Computed values

Compound & Space group & Case & Functional & Cell parameter a [Å] & Unit-cell edge length b [Å] & Cell length c [Å] & Mean nearest-neighbor distance d_NN of the dopant site [Å] & Relative variation of the volume per atom [%] \\
\hline
Nb2S9 & P-1 & Te substituting for S (site 5 of 9), 5.56% Te & r²SCAN+D3(BJ) & 7.891 & 8.128 & 8.115 & 2.664 & 4.463 \\